Formula  Case  Functional  Remark  Core-level Cu 2p3/2 binding energy (from the Fermi level, calibrated to one measured line) [eV]  Core-level Cu 2p3/2 binding-energy shift (relative to the substrate's own line) [eV]
clean Cu(111)  surface Cu atom (bonded to H and 9 Cu, and to Si of the adsorbate; 0.1 Å above the adsorbate-free surface's top heavy atom; one of 2 alike) beside intact adsorbed (di-sec-butylamino)silane, coverage 1.14 per nm²  PBEsol ΔSCF on r²SCAN+rVV10 geometries  its lab check passed, but had no case like this  933.33  0.52